[rev-vdW-DF2 with HSE06 band edges] 4H-SiC, Ir_Si, Wyckoff position 2b, coordinated by 4 C at an average distance of 1.89 Å, chemical potentials referenced to the elemental phases (Δμ_i = 0) (remark: not checked against measurements): E_form (E_F at midgap) = 4.51 eV, ground-state defect charge for E_F − E_V = E_g/2 = 1 e
[r²SCAN with HSE06 band edges] orthorhombic ZrHfO4 (No. 65), C_i, each chemical potential set to the energy per atom of the pure element (remark: a lower state may be missing; not checked against measurements): E_form (E_F at midgap) = 3.74 eV, ground-state defect charge for E_F − E_V = E_g/2 = 4 e